compound; symmetry; case; theory; result
HfZrWC; P-6m2, no. 187; -3% uniaxial strain parallel to [0001]; RPBE; "density of electronic states g(E) within roughly 0.2 eV on either side of the Fermi level 0.865 states/eV per atom; strain energy per atom 10.90 meV/atom; longitudinal stress in uniaxial tension (+) or compression (−) -7.265 GPa"
rock-salt TiC; Fm-3m; -; rSCAN; density of electronic states g(E) within roughly 0.2 eV on either side of the Fermi level 0.130 states/eV per atom